{"formula": "monoclinic gallium vanadium selenide (GaVSe₃)", "sg": "P2₁/m, no. 11", "xc": "r2SCAN+rVV10", "nearest neighbours (Ga–Se) [Å]": 2.33, "nearest neighbours (V–Se) [Å]": 2.42}
{"formula": "monoclinic titanium vanadium selenide (Ti₂VSe₆)", "sg": "C2/m, no. 12", "xc": "r2SCAN+rVV10", "nearest neighbours (Ti–Se) [Å]": 2.52, "nearest neighbours (V–Se) [Å]": 2.52}
{"formula": "rhombohedral Ca₂CuZn intermetallic", "sg": "R3m, no. 160", "xc": "r2SCAN+rVV10", "nearest neighbours (Cu–Zn) [Å]": 2.43, "nearest neighbours (Ca–Cu) [Å]": 3.08, "nearest neighbours (Ca–Zn) [Å]": 3.08}
{"formula": "monoclinic titanium sulfide (Ti₈S₃)", "sg": "C2/m, no. 12", "xc": "r²SCAN", "nearest neighbours (Ti–S) [Å]": 2.43}
{"formula": "InNZr₂ MAX phase", "xc": "r²SCAN", "nearest neighbours (Zr–N) [Å]": 2.27, "nearest neighbours (Zr–In) [Å]": 3.12}
{"formula": "monoclinic AsBr₄Na", "sg": "C2/c, no. 15", "xc": "r2SCAN+rVV10", "nearest neighbours (As–Br) [Å]": 2.41, "nearest neighbours (Na–Br) [Å]": 2.91}
{"formula": "rhombohedral gallium sulfide (Ga₂S₃)", "sg": "R3̄m, no. 166", "xc": "r2SCAN+rVV10", "nearest neighbours (Ga–S) [Å]": 2.33}
{"formula": "monoclinic zinc manganese tantalum oxide (Zn₂MnTa₂O₈)", "sg": "C2/c, no. 15", "xc": "r2SCAN+U", "nearest neighbours (Ta–O) [Å]": 1.83, "nearest neighbours (Zn–O) [Å]": 1.95, "nearest neighbours (Mn–O) [Å]": 2.16}